When the (10-13) surface of tantalum molybdenum silicide Ta2Mo3Si [P63/mmc] is calculated with r²SCAN+rVV10, the surface energy is 3.19 J/m2.

When the (120) surface of HoGaO3 [Pnma] is calculated with DFT-PBEsol, the surface energy is 1.49 J/m2.

We ran DFT-r2SCAN on the (0001) surface of Y-V-Co compound Y3VCo8 [R3m] (alternative termination) and found that its surface energy is 1.64 J/m2.

We ran DFT-r2SCAN on the (10-11) surface of thallium vanadium oxide Tl4V2O7 [P-3m1] and found that its surface energy is 0.27 J/m2.

We ran r²SCAN+D4 on the (201) surface of yttrium zinc carbide Y3ZnC3 [P4/mmm] (remark: perhaps lowered by a distortion) and found that its surface energy is 1.48 J/m2.

We ran DFT-r2SCAN on the (112) surface of Fe-Ga compound Fe7Ga [P4/mmm] and found that its surface energy is 2.29 J/m2.

We ran DFT-r2SCAN on the (101) surface of lanthanum nickel silicide LaNiSi2 [Cmcm] (non-spin-polarized) and found that its surface energy is 1.39 J/m2.

We ran r²SCAN+rVV10 on Ag2SnTeS2 (011) [Imm2] (remark: may be polar) and found that its surface energy is 0.56 J/m2.

When the (001) surface of copper mercury gallium selenide CuHg2GaSe4 [I-42m] is calculated with r²SCAN+rVV10, the surface energy is 0.35 J/m2.

We ran DFT-r2SCAN on the (001) surface of calcium tin selenide CaSnSe2 [P4/mmm] and found that its surface energy is 0.33 J/m2.

When SbTe5 (102) [P2/m] is calculated with r²SCAN+rVV10, the surface energy is 0.38 J/m2.

We ran r²SCAN+rVV10 on BaAg2SiS4 (100) [I222] (remark: perhaps lowered by a distortion) and found that its surface energy is 0.52 J/m2.

When Ag8Ta3Nb4SbO24 (105) [I4/mmm] is calculated with DFT-r2SCAN (remark: perhaps lowered by a distortion), the surface energy is 1.07 J/m2.

We ran DFT-r2SCAN on antiperovskite Er3InN (110) and found that its surface energy is 1.55 J/m2.

We ran DFT-r2SCAN on the (10-12) surface of hafnium aluminum carbide Hf5Al3C [P63/mcm] and found that its surface energy is 2.09 J/m2.

We ran r²SCAN+rVV10 on the (33-1) surface of rubidium thulium bromide RbTmBr4 [C2/c] and found that its surface energy is 0.18 J/m2.